DFT results

According to HSE06, Cu2GeTe3 (Cm) has a density of states N(E) averaged over approximately EF ± 0.4 eV of 0.100 states/eV per atom.
At the r2SCAN level, Cd substituting for Ti in Ba2TiNbO6 (Fm-3m) (1 in 4) shows a density of states N(E) averaged over approximately EF ± 0.4 eV of 0.123 states/eV per atom.
According to LDA, a neutral Si vacancy (site 5 of 9) in SnGe4Si9 (R3m) (42-atom cell) has a density of states N(E) averaged over approximately EF ± 0.4 eV of 0.151 states/eV per atom.
At the PBEsol level, a Na-on-Nb substitution (Na_Nb) in cubic BaNbO3 (1 in 8) (remark: doubtful) shows a density of states N(E) averaged over approximately EF ± 0.4 eV of 0.221 states/eV per atom.
At the LDA level, a neutral Sn vacancy in Ba5Ga2Al3Sn (P-6m2) (44-atom cell) (remark: doubtful) shows a density of states N(E) averaged over approximately EF ± 0.4 eV of 0.434 states/eV per atom.
At the PBEsol level, a La-on-Y substitution (La_Y) in Y2AgNi3Ge4 (C222) (1 in 6) shows a density of states N(E) averaged over approximately EF ± 0.4 eV of 0.491 states/eV per atom.
At the BEEF-vdW level, a neutral Ni vacancy defect (Vac_Ni) in Ag2Cu3NiSn2 (Pm) (32-atom cell) shows a density of states N(E) averaged over approximately EF ± 0.4 eV of 0.357 states/eV per atom.
At the LDA level, a neutral Te vacancy defect (Va_Te) (site 5 of 10) in HfVPd3Te10 (P1) (30-atom cell) shows a density of states N(E) averaged over approximately EF ± 0.4 eV of 0.528 states/eV per atom, a DOS spin polarization near EF of 10.05 %, a net spin magnetic moment per cell of 1.128 μ_B and a largest local magnetic moment (spin contribution) of 0.790 μ_B.
At the HSE06 level, Bi3Se3O (P63/m) (remark: doubtful) shows a density of states N(E) averaged over approximately EF ± 0.4 eV of 0.268 states/eV per atom.
According to HSE06, a Sn-on-In substitution (Sn_In) (next to 2 Sb and 4 Se) in In2SbSe (P4/mmm) (1 in 16) has a density of states N(E) averaged over approximately EF ± 0.4 eV of 0.273 states/eV per atom.
According to PBEsol, AuBi2As (R3m) has a density of states N(E) averaged over approximately EF ± 0.4 eV of 0.424 states/eV per atom, a modulus of rigidity (Hill average) of 18.83 GPa, an E_Hill of 51.94 GPa, a second-order elastic constant C11 of 82.29 GPa, a second-order elastic constant C12 of 53.95 GPa and a second-order elastic constant C13 of 70.67 GPa.
At the r2SCAN level, neutral antisite Ni on the Ag sublattice (Ni_Ag) in Ni3AgCu4 (Pmm2) (32-atom cell) shows a density of states N(E) averaged over approximately EF ± 0.4 eV of 0.800 states/eV per atom, a DOS spin polarization near EF of -51.42 %, a net spin magnetic moment per cell of 5.649 μ_B and a largest local magnetic moment (spin contribution) of 0.583 μ_B.